Compound	Case	Method	Remark	Result
2H-WSe2	complex formed by a H interstitial defect and a N substitutional on Se, 2H stacking, cell parameters taken from experiment, defect charge 0	r²SCAN	such values missed their lab check, which had only other elements	ΔE_B(W 4f) relative to the perfect crystal (initial state, mean of 3 atoms 2.4 Å from the defect centre) 0.10 eV; ΔE_B(Se 3d) relative to the perfect crystal (initial state, mean of 6 atoms 3.2 Å from the defect centre) -0.04 eV; initial-state Se 3d core-level binding energy shift relative to the pristine crystal for an atom 3.3 Å from the defect center -0.01 eV; ΔE_B(Se 3d) relative to the perfect crystal (initial state, mean of 3 atoms 3.8 Å from the defect centre) 0.02 eV; initial-state W 4f core-level binding energy shift relative to the pristine crystal for an atom 4.1 Å from the defect center -0.02 eV
2H-WS2	complex formed by a C substitutional on S and a C substitutional on S, 2H stacking, cell parameters taken from experiment, defect charge 0	r²SCAN	such values missed their lab check, which had only other elements	ΔE_B(W 4f) relative to the perfect crystal (initial state, mean of 3 atoms 1.8 Å from the defect centre) -0.45 eV; ΔE_B(S 2p) relative to the perfect crystal (initial state, mean of 11 atoms 3.5 Å from the defect centre) -0.17 eV